Formula	Symmetry	Method	E(VB) − E(VB−1) [eV]
As<sub>2</sub>Fr<sub>3</sub>O<sub>8</sub>Y	P-3m1, #164	DFT-r2SCAN	0.00
C₁₂H₁₀AgN₅O₃	P1̄	r²SCAN+rVV10	0.01
LiH3As2O7	C2/m	DFT-r2SCAN	0.01
Cs3La2AcSe6	C2/m	r²SCAN+rVV10	0.00
ErRbSnTe<sub>3</sub>	P2<sub>1</sub>/m, #11	r²SCAN+rVV10	0.33
Br<sub>2</sub>Ca<sub>2</sub>O<sub>5</sub>Ti<sub>2</sub>	I4/mmm, #139	r²SCAN+rVV10	0.00
RbBBr4	Cmcm	r²SCAN+rVV10	0.00
CaO<sub>4</sub>Te	I4<sub>1</sub>/a, #88	DFT-r2SCAN	0.00